First-principles data

At the LDA level, Al-site Pb (Pb_Al) in rhombohedral InAlTe3 [R3m] (on 1 of 7 sublattice sites) (remark: doubtful: the result may have an error that comes from the set-up or the analysis) shows a density of electronic states g(E) within roughly 0.4 eV on either side of the Fermi level of 0.349 states/eV per atom.